Calculated properties

Within transition-state theory on optB88-vdW//r²SCAN+rVV10, the reaction O-H* + CoCp2 → O-Co(C5H5)* + CpH (CoCp2 = bis(cyclopentadienyl)cobalt) on OH-terminated amorphous HfO2 (6.7 OH nm⁻²) (1.19 nm² surface unit cell, gas-phase pressure of 10 Pa) (remark: not checked against measurements; its electronic state is in doubt; one patch of a glass that a learned potential made) is found to have a log10 k in s⁻¹ for the product desorption step at 250 °C of 10.7.

Within r²SCAN+rVV10, the reaction HfCp(NMe2)3 → Hf(C5H5)(NMe2)2* + NMe2* (HfCp(NMe2)3 = (cyclopentadienyl)tris(dimethylamido)hafnium) at a full inhibitor layer of (dimethylamino)dimethyl(octyl)silane (bound by SiMe2(nOct)(NMe2) → SiC12H28N* + ½ H2; 1.9 per nm²), less one molecule per cell, on clean Ru(0001) (1.57 nm² surface unit cell) (remark: the inhibitors move aside, over an unknown barrier; the reference layer relaxed to a lower form) is found to have a reacting Hf···N separation at the transition state of 3.03 Å and a reacting N···Ru separation at the transition state of 2.12 Å.

Tetrakis(dimethylamido)hafnium adsorbed on a full inhibitor layer of acetone (bound by acetone → C3H5O* + ½ H2; 4.7 per nm²) on bare W(110) (1.48 nm² cell) was studied in optB88-vdW//r²SCAN+rVV10 (remark: not checked against measurements), where its ΔE_ads for the molecularly adsorbed state (negative = stable) equals -0.96 eV.

The reaction TiBr4 → TiBr3* + Br* on bare TiN(100) slab (1.16 nm² surface unit cell) was studied in rev-vdW-DF2//r²SCAN+rVV10 (remark: not checked against measurements), where its reaction energy with the products still adsorbed, referenced to the separated reactants equals -2.87 eV.

Within transition-state theory on HSE06-D3(BJ)//r²SCAN+rVV10, the reaction Si-H* + Hf(NMe2)4 → Si-NMe2* + HfH(NMe2)3 (Hf(NMe2)4 = tetrakis(dimethylamido)hafnium) on (0001)-oriented β-Si3N4 surface exposing 6.0 Si-H sites/nm² and 6.0 NH sites/nm² (1.50 nm² surface unit cell, gas-phase pressure of 10 Pa) (remark: r2SCAN+rVV10 missed its lab check on sticking probabilities; with estimated vibrations) is found to have a log10 of the rate constant from the adsorbed state in s⁻¹ at 250 °C of -2.7.

Within optB88-vdW//r²SCAN+rVV10, the reaction [C4H9S]* + Ta(NtBu)(NMe2)3 → NMe2* + [C4H9S]Ta(NtBu)(NMe2)2 (Ta(NtBu)(NMe2)3 = (tert-butylimido)tris(dimethylamido)tantalum) at a full inhibitor layer of butanethiol (bound by BuSH → C4H9S* + ½ H2; 5.9 per nm²), less one molecule per cell, on clean Mo(110) (1.54 nm² surface unit cell) (remark: not checked against measurements; a structure isn't fully relaxed; a surface atom is drawn up, over an unknown barrier; from a constrained structure, not a true saddle) is found to have an ETS relative to the separated reactants of 5.43 eV.

The reaction Ru(PhEt)(Et-chd) → Ru(PhEt)* + Et-chd (Ru(PhEt)(Et-chd) = (1-ethyl-1,4-cyclohexadiene)(ethylbenzene)ruthenium) on Si(100)-2×1:Cl, with a single Cl on every dimer atom (1.18 nm² surface unit cell, gas-phase pressure of 10 Pa) was studied in transition-state theory on HSE06-D3(BJ)//r²SCAN+rVV10 (remark: r2SCAN+rVV10 missed its lab check on sticking probabilities; a lower path may exist; a spin crossing wasn't calculated; an electron probably moves on adsorption; crowded by its periodic images; its electronic state is in doubt), where its activation energy of the reaction from the adsorbed state, from the local Arrhenius slope at 250 °C equals 1.70 eV and its log10 of the rate constant from the adsorbed state in s⁻¹ at 250 °C equals -2.5.

The reaction Ru(PhEt)(Et-chd) → Ru(PhEt)* + Et-chd* (Ru(PhEt)(Et-chd) = (1-ethyl-1,4-cyclohexadiene)(ethylbenzene)ruthenium) on bare Cu(111) (1.48 nm² cell, gas at 10 Pa) was studied in transition-state theory on r²SCAN+rVV10 (remark: this method missed its lab check on sticking probabilities; a by-product's leaving isn't counted; a higher saddle may lie on the way; its electronic state is in doubt; the path was followed in a higher electronic state; the product can fall back, so it assumes a further step that takes 1 s; the saddle covers only part of the step; the saddle may be that of another motion), where its log10 of the net turnover frequency in s⁻¹ at 150 °C, neglecting competing reactions equals 2.7, its log10 of the net turnover frequency in s⁻¹ at 250 °C, neglecting competing reactions equals 3.2, its log10 of the net turnover frequency in s⁻¹ at 350 °C, neglecting competing reactions equals 2.7 and its log10 of the net turnover frequency in s⁻¹ at 450 °C, neglecting competing reactions equals 1.1.

Within transition-state theory on HSE06-D3(BJ)//r²SCAN+rVV10, MoO2Cl2 adsorbed on hydroxylated hexagonal La2O3(0001), with 10.0 OH per nm² (1.20 nm² cell, gas at 10 Pa) (remark: not checked against measurements; includes a surface proton's move; the slab has a lower form; the surface has many forms, and lower ones may exist) is found to have a log10 θeq of the intact molecule at 250 °C, neglecting reactions of 0.0.

Within transition-state theory on ωB97M-V//r²SCAN+rVV10, the reaction Co(C5H5)* + H2 → CoH* + CpH on amorphous SiO2 (4.1 OH per nm²) after chemisorption of CoCp2 as O-Co(C5H5)* at O-H* sites with release of CpH (1.45 nm² surface unit cell, gas-phase pressure of 10 Pa) (remark: not checked against measurements; one patch of a glass that a learned potential made; the precursor's own reaction is doubtful; the slab has a lower form) is found to have an Arrhenius activation energy for product desorption into the gas phase at 250 °C of 1.09 eV and a log10 k in s⁻¹ for the product desorption step at 250 °C of 8.1.

The reaction Ru(EtCp)* + H2 → RuH* + EtCpH on O-Ru(EtCp)*-modified a-Ta2O5 (4.7 OH per square nanometre), the chemisorbed product of O-H* + Ru(EtCp)(dmpd) → O-Ru(EtCp)* + Hdmpd (1.27 nm² surface unit cell, gas-phase pressure of 10 Pa) was studied in transition-state theory on r²SCAN+rVV10 (remark: not checked against measurements; a bond of the adsorbed molecule is much longer than in the gas; from a constrained structure, not a true saddle; one patch of a glass that a learned potential made; the precursor's own reaction is doubtful; the slab has a lower form; with estimated vibrations), where its log₁₀ of the Arrhenius prefactor for the surface reaction starting from the adsorbed state, in s⁻¹, at 250 °C equals 13.0 and its log10 of the rate constant from the adsorbed state in s⁻¹ at 250 °C equals 5.0.

The reaction butanal → butanal* (bound by its C and its O, with one of the surface's OH pulled off it and onto the C in the product's settled form) on OH-terminated amorphous Al2O3 (7.2 OH nm⁻²) (1.11 nm² surface unit cell) was studied in HSE06-D3(BJ)//r²SCAN+rVV10 (remark: r2SCAN+rVV10 missed its lab check on barriers; includes a surface proton's move; one patch of a glass that a learned potential made; the slab has a lower form), where its barrier height measured from the adsorbed state equals 1.45 eV.